First-principles data

* ScAl2Si (I-4m2, No. 119), (100) slab, d_slab = 7.7 Å: HSE06 density of states within about 0.2 eV of the Fermi energy 0.403 states/eV per atom
* Ca5Ag4Zn, film, in (101) orientation,, roughly 7 Å in thickness, a {510} face of the cubic parent, outermost silver substituted with gold: HSE06 density of states within about 0.2 eV of the Fermi energy 0.452 states/eV per atom
* TiCo (Pnma, No. 62), (100) slab, d_slab = 13.0 Å: optB88-vdW density of states within about 0.2 eV of the Fermi energy 0.839 states/eV per atom
* BaRh2GeP (I4mm), (100) surface, 4.0 Å film: HSE06 (remark: doubtful) density of states within about 0.2 eV of the Fermi energy 0.468 states/eV per atom
* NiAuZn3 (P21/m, No. 11): vdW-DF-C09 density of states within about 0.2 eV of the Fermi energy 0.290 states/eV per atom
* La4ZnAl2 (R-3m, No. 166), (10-11) slab, d_slab = 4.5 Å: rev-vdW-DF2 density of states within about 0.2 eV of the Fermi energy 1.524 states/eV per atom
* MgRh2Si (Fm-3m, No. 225), (110) slab, d_slab = 10.5 Å: MVS (remark: doubtful) density of states within about 0.2 eV of the Fermi energy 0.312 states/eV per atom
* La2Y2Ge2O (I4/mmm, No. 139), (100) slab, d_slab = 6.8 Å: PBEsol density of states within about 0.2 eV of the Fermi energy 1.066 states/eV per atom
* hafnium monoboride (Cmcm, No. 63), (001) slab, d_slab = 6.4 Å: r²SCAN density of states within about 0.2 eV of the Fermi energy 0.497 states/eV per atom
* La2Cu6P3 (P-62m, No. 189), (10-10) slab, d_slab = 18.5 Å: BEEF-vdW density of states within about 0.2 eV of the Fermi energy 0.424 states/eV per atom
* YNi4Ga2Al (R-3m, No. 166), (10-10) slab, d_slab = 5.8 Å: r²SCAN (remark: doubtful) density of states within about 0.2 eV of the Fermi energy 0.701 states/eV per atom
* La3Pd2CuIn3 (P-62m, No. 189), (10-10) slab, d_slab = 6.6 Å: PBEsol density of states within about 0.2 eV of the Fermi energy 0.741 states/eV per atom